At the HSE level, SnTiO4 in I-4m2 shows a net spin moment of 0.00 μB per atom.
At the r²SCAN level, B2 RuHf in Pm-3m shows a net spin moment of 0.00 μB per atom.
At the r2SCAN+rVV10 level, Zn2LiCsBr6 in P1 shows a net spin moment of 0.00 μB per atom.
According to r²SCAN, KCo2Sb2 in I4/mmm has a net spin moment of 0.00 μB per atom.
At the r2SCAN+rVV10 level, In4As2Se9 in P31m shows a net spin moment of 0.00 μB per atom.
According to r2SCAN+rVV10, Nb2PdTe6 in C2/m has a net spin moment of 0.00 μB per atom.
At the r2SCAN+rVV10 level, bismuth monophosphide in R3m shows a net spin moment of 0.00 μB per atom.
At the r²SCAN level, FePtAl2 in P4/mmm shows a net spin moment of 0.51 μB per atom.
According to r²SCAN, Ta3CaON5 in P1 has a net spin moment of 0.00 μB per atom.
According to r²SCAN, Zr2Mg3 in I4/mmm has a net spin moment of 0.00 μB per atom.
According to r²SCAN, Ga3Fe2N5 in C2 has a net spin moment of 0.00 μB per atom.
According to r²SCAN, MoAg6SiO8 in I41/amd has a net spin moment of 0.00 μB per atom.
According to r²SCAN, GeSiC2 in P3m1 has a net spin moment of 0.00 μB per atom.
According to r²SCAN, TiBe2Mg2N4 in R-3m has a net spin moment of 0.00 μB per atom.
According to HSE06+D3, BaSr2H6 in P-3m1 has a net spin moment of 0.00 μB per atom.
According to r2SCAN+rVV10, rock-salt caesium hydride has a net spin moment of 0.00 μB per atom.